Calculated properties

V2NbCN2 (#38) was studied in PET-MAD-S 1.6 (machine-learned potential), where its Debye temperature from elastic constants equals 706.6 K.

Within PET-OMAD-S (machine-learned potential), Nb2TiCN2 (#6) is found to have a Debye temperature from elastic constants of 647.6 K.

WGaB (#63) was studied in PET-MAD-S 1.6 (machine-learned potential), where its Debye temperature from elastic constants equals 498.4 K.

Within PET-MAD-S 1.6 (machine-learned potential), SnGeTeSe (#8) (superlattice with a 2 + 2 repeat) is found to have a Debye temperature from elastic constants of 189.3 K.

FeRuSiP (#6) (superlattice with a 1 + 1 repeat) was studied in SevenNet-l3i5 (machine-learned potential), where its Debye temperature from elastic constants equals 496.3 K.

Within PBEsol, IrPd (#123) (superlattice with a 1 + 1 repeat) is found to have a Debye temperature from elastic constants of 379.5 K.